First-principles data

According to PET-OMat-S (machine-learned potential), NiMnCuGeO₆ (R3) (remark: not the ground state) has a formation energy referenced to the R3 phases of CuNi₂GeO₆ and CuMn₂GeO₆ of -59.59 meV atom⁻¹.